Computed values

crystal & symmetry & system & functional & result \\
\hline
La$_{2}$Cu$_{2}$Sn & Cmmm & - & PET-OMat-S (machine-learned potential) & cell volume per atom 24.2 Å3/atom \\
HfNbPd & P4/nmm & - & r2SCAN meta-GGA & heat of formation -0.45 eV atom⁻¹ \\
GaAl$_{2}$NP$_{2}$ & Imm2 & - & DFT (PBEsol) & heat of formation -0.58 eV atom⁻¹ \\
CaAgCuSi2 & I-4m2 & at 3 GPa & DFT (PBEsol) & density of states N(E) averaged over approximately E$_{F}$ ± 0.2 eV 0.274 states/eV per atom \\
TiHfMoSi$_{6}$ & P2 & - & DFT (PBEsol) & density of states N(E) averaged over approximately E$_{F}$ ± 0.2 eV 0.265 states/eV per atom; G$_{VRH}$ 134.7 GPa; Young's modulus (Voigt–Reuss–Hill average) 319.8 GPa; Poisson's ratio (Hill) 0.187; v$_{L}$ (polycrystal) 7.412 km/s; polycrystalline shear wave velocity 4.600 km/s \\
Cs$_{3}$RbAg$_{2}$Bi$_{2}$ & Pm & - & TASK & hole effective mass m$_{h}$* harmonically averaged over directions 2.374 m_0 \\
Rb$_{2}$Ga$_{2}$SiGe & P$\bar{6}$m2 & (0001) biaxial strain, ε = +1% & HSE06 hybrid DFT & computed energy band gap 0.59 eV \\
Nb4C2SeSTe2 & Cm & +1% biaxial strain in the (100) plane & r2SCAN+D3(BJ) & elastic strain energy 3.099 meV/atom; mean biaxial stress (tension positive) 2.769 GPa \\
MgIr2Sn2 & P-3m1 & - & r2SCAN+D3(BJ)-ATM & density of states N(E) averaged over approximately E$_{F}$ ± 0.2 eV 0.371 states/eV per atom \\
CsNa$_{2}$YCl$_{6}$ & R3 & - & r2SCAN meta-GGA & incompressibility 17 GPa \\
La$_{2}$Rh & Pnnm & - & rev-vdW-DF2 & density of states N(E) averaged over approximately E$_{F}$ ± 0.4 eV 1.018 states/eV per atom \\
PdNi$_{3}$Si$_{4}$ & Amm2 & (100) biaxial strain, ε = +1% & DFT (PBEsol) & electron-phonon coupling strength λ 0.279; electron mean free path λ (300 K) 11.59 nm \\